## PuAl<sub>3</sub> (#221)
vdW-DF-cx+SOC results
magnetic moment: 0.0 Bohr magnetons per atom

## NaYSSe (R3m)
HSE results
lattice parameter along the a axis: 4.041 Å
lattice parameter c: 20.41 Å
theoretical density: 3.847 g/cm³
mean distance to the closest neighbouring atom: 2.830 Å
minimum first-shell coordination distance d<sub>min</sub> of S: 2.753 Å
distance from sulfur to the furthest atom in its first coordination sphere: 2.962 Å

## Cs<sub>4</sub>Au<sub>2</sub>AsP (#38)
M06 results
calculated minimum direct band gap: 2.141 eV

## In2SSe2 (R3m)
HSE12s results
calculated VBM–CBM gap: 0.9 eV